Calculated properties

At the DFT-r2SCAN level, Sb substituting for Sn (next to 6 Te) in ZrSnS2Te2 (P3m1) (1 in 8) shows a DOS within ~0.4 eV of EF of 0.335 states/eV per atom. According to DFT-HSE06, Nb substituting for Mo in ScHfMo4 (F-43m) (1 in 16) has a DOS within ~0.4 eV of EF of 0.725 states/eV per atom. According to DFT-HSE06, a Co-on-Fe substitution (next to 3 Fe and 5 Si) in Fe₁₁Si₅ (Pm3̄m, no. 221) (sublattice concentration 1/22) has a DOS within ~0.4 eV of EF of 0.369 states/eV per atom, a spin polarization near the Fermi level of -32.26 %, a net spin magnetization integrated over the cell of 49.15 μB and a largest atomic spin magnetic moment of 2.950 μB. According to DFT-PBEsol, Nb₄B₂SnGe (P6̄m2, no. 187) has a DOS within ~0.4 eV of EF of 0.455 states/eV per atom. At the r2SCAN+SOC level, the neutral B interstitial in Ca₂Pd₄PAs₃ (P4̄m2, no. 115) (40-atom supercell) shows a DOS within ~0.4 eV of EF of 0.361 states/eV per atom. According to BEEF-vdW, the neutral Y vacancy (3-fold site) in Y₅Ir₂Sb (Fmmm, no. 69) (32-atom supercell) has a DOS within ~0.4 eV of EF of 0.872 states/eV per atom. At the optB88-vdW level, a Mo-on-Au substitution in beta-Ti₃Au (Mo doping level: 12.5%) shows a DOS within ~0.4 eV of EF of 1.238 states/eV per atom. According to DFT-r2SCAN, neutral antisite Cu on the Pd sublattice (next to 6 Cu and 6 Pd) in Pd₅Cu₄ (I4/mmm, no. 139) (27-atom supercell) has a DOS within ~0.4 eV of EF of 0.785 states/eV per atom. According to AM05, TaAlCu4 (F-43m) has a DOS within ~0.4 eV of EF of 0.709 states/eV per atom. At the DFT-r2SCAN level, AgCu4 (C2/m) shows a DOS within ~0.4 eV of EF of 0.268 states/eV per atom. At the r2SCAN+SOC level, Ba₇Al₁₀ (R3̄m, no. 166) shows a DOS within ~0.4 eV of EF of 0.429 states/eV per atom. At the DFT-r2SCAN level, neutral antisite Zn on the Sb sublattice in Rh₄Zn₃Sb (I4/mmm, no. 139) (32-atom supercell) shows a DOS within ~0.4 eV of EF of 0.302 states/eV per atom.